{"compound": "oxygen vacancy (V_O) in amorphous indium tin zinc oxide with In:Sn:Zn = 4:1:1", "system": "mean of the values at the individual sites", "method": "r²SCAN", "remark": "a learned potential made the glass; not checked against measurements", "lowest single-hop barrier (charge +2, the vacancy moves) [eV]": 0.62}
{"compound": "F interstitial in amorphous In-Ga-O (In:Ga = 3:1)", "system": "mean of the values at the individual sites", "method": "DD-PBE0", "remark": "a learned potential made the glass; not checked against measurements; a lower hop is often missed; one hop doesn't show how mobile it is", "lowest single-hop barrier (charge -1, F moves to another place) [eV]": 0.94}
{"compound": "an O vacancy holding one H in amorphous SnO2", "system": "mean over 7 sites with 3 Sn around the site", "method": "HSE06", "remark": "a learned potential made the glass; not checked against measurements; in r2SCAN it would probably ionise first at some sites", "lowest single-hop barrier (charge +1, from H on metal to a hydroxyl) [eV]": 0.91}
{"compound": "an O vacancy in amorphous In-Ti oxide (In:Ti = 5:1)", "system": "mean over sites", "method": "DD-PBE0", "remark": "a learned potential made the glass; not checked against measurements", "lowest single-hop barrier (charge +2, the vacancy moves) [eV]": 0.54}
{"compound": "an O vacancy holding one H in amorphous In-Sc oxide (In:Sc = 5:1)", "system": "mean over sites", "method": "DD-PBE0", "remark": "a learned potential made the glass; not checked against measurements; in r2SCAN it would probably ionise first at some sites", "lowest single-hop barrier (charge +1, from H on metal to a hydroxyl) [eV]": 1.49}
{"compound": "low-density amorphous InGaZnO4 (5.53 g/cm³) containing one interstitial O2 molecule", "system": "mean over sites next to voids", "method": "DD-PBE0", "remark": "a learned potential made the glass; not checked against measurements; it may sooner change its charge at most sites; a lower hop is often missed; one hop doesn't show how mobile it is", "lowest single-hop barrier (charge 0, O2 moves to another place) [eV]": 1.62}
{"compound": "an O vacancy in amorphous In-Ga-Sn-Zn oxide (In:Ga:Sn:Zn = 2:1:1:2)", "system": "mean over sites", "method": "r²SCAN", "remark": "a learned potential made the glass; not checked against measurements", "lowest single-hop barrier (charge +2, the vacancy moves) [eV]": 0.59}
{"compound": "single H substituting for one O in amorphous Sn–Zn oxide of composition Sn:Zn = 2:1", "system": "mean of the values at the individual sites", "method": "HISS", "remark": "a learned potential made the glass; not checked against measurements; in r2SCAN it would probably ionise first at some sites", "lowest single-hop barrier (charge +1, from H on metal to a hydroxyl) [eV]": 1.27}